Computed values

compound  space group  lab value  method  result
Bi2MoO6  Cmce  Bi2MoO6 (γ''): density = 7.85 g/cm³ (X-ray density, X-ray diffraction)  r2SCAN meta-GGA  mass density 8.41 g/cm³; formation energy with respect to competing phases 57 meV per atom; E_coh per atom 4.69 eV per atom
Sb4Te3  R-3m  -  rev-vdW-DF2  mass density 6.38 g/cm³; formation energy with respect to competing phases 4 meV per atom; Fermi-level density of states 0.03 per eV per atom
MgZrPt4  F-43m  -  r2SCAN meta-GGA  mass density 14.39 g/cm³; formation energy with respect to competing phases 266 meV per atom; E_coh per atom 5.80 eV per atom; Fermi-level density of states 0.58 per eV per atom
Ti6CrRh5  Cmmm, #65  -  r2SCAN meta-GGA  mass density 8.15 g/cm³; formation energy with respect to competing phases 11 meV per atom; E_coh per atom 5.58 eV per atom; Fermi-level density of states 0.87 per eV per atom
Pr2Ni3Si5  Ibam, #72  -  r2SCAN meta-GGA  mass density 6.25 g/cm³; formation energy with respect to competing phases -2 meV per atom; Fermi-level density of states 0.25 per eV per atom
Ba4Zr3O10  I4/mmm, #139  -  r2SCAN meta-GGA  mass density 6.10 g/cm³; formation energy with respect to competing phases 0 meV per atom; E_coh per atom 6.65 eV per atom
cadmium tin phosphide chalcopyrite  -  density = 4.86 g/cm³ (chalcopyrite, from lattice constants)  r2SCAN+rVV10  mass density 4.82 g/cm³; formation energy with respect to competing phases -31 meV per atom; E_coh per atom 3.14 eV per atom
Bi4MgO9  P2/c  -  r2SCAN meta-GGA  mass density 8.38 g/cm³; formation energy with respect to competing phases 68 meV per atom; E_coh per atom 3.90 eV per atom
Ag2CuGeO4  C2/m  -  r2SCAN+U  mass density 7.11 g/cm³; formation energy with respect to competing phases -32 meV per atom
KNd2NbO6  P21/c  -  r2SCAN meta-GGA  mass density 5.56 g/cm³; formation energy with respect to competing phases 92 meV per atom
SrCu2As2  I4/mmm, #139  -  r2SCAN meta-GGA  mass density 6.39 g/cm³; formation energy with respect to competing phases 11 meV per atom; E_coh per atom 3.66 eV per atom; Fermi-level density of states 0.35 per eV per atom
TiNb2C2  R-3m, #166  -  r2SCAN meta-GGA  mass density 6.83 g/cm³; formation energy with respect to competing phases -13 meV per atom; E_coh per atom 7.31 eV per atom; Fermi-level density of states 0.23 per eV per atom
BaCu4S4  I4/m  -  r2SCAN+rVV10  mass density 5.16 g/cm³; formation energy with respect to competing phases 15 meV per atom; E_coh per atom 4.22 eV per atom; Fermi-level density of states 0.52 per eV per atom
Y3InSe6  Cmc2_1, #36  -  r2SCAN+rVV10  mass density 5.34 g/cm³; formation energy with respect to competing phases 17 meV per atom; E_coh per atom 4.98 eV per atom
In3AsSe3  R3m  -  r2SCAN+rVV10  mass density 5.65 g/cm³; formation energy with respect to competing phases 339 meV per atom; E_coh per atom 2.97 eV per atom; Fermi-level density of states 0.02 per eV per atom
Y6FeSi2S14  P3, #143  -  r2SCAN meta-GGA  mass density 3.82 g/cm³; formation energy with respect to competing phases -10 meV per atom; E_coh per atom 5.30 eV per atom